HSE06 (partly with r2SCAN force constants) + T-matrix gives a F interstitial defect in 3C-silicon carbide (F-43m, No. 216) (charge state +1) (remark: not checked against measurements; the defect's scattering is probably a little low; a weak resonance can come from the cell's size; from a small supercell, whose images affect the defect strongly; rough, as an atom is too loosely held to be harmonic) a phonon-scattering resonance frequency f_res of 2.3 THz.